r²SCAN gives In2O3 (space group Pbcn) a calculated band gap of 1.5 eV. When In2O3 (Ia-3) is measured, the optical gap is 3.75 eV (undoped).